Simulation summary

Compound; Functional; Distance to the nearest Ag atom (at its lowest site) [Å]; Height above the clean surface's outermost atom (at its lowest site) [Å]; Bader charge (at its lowest site) [e]; Magnitude of its Hirshfeld spin moment (at its lowest site) [μB]; Energy in the hcp hollow less that in the fcc hollow [eV]
a single Cu adatom on Ag(111); r²SCAN+rVV10; 2.52; 1.85; 0.05; 0.00; 0.010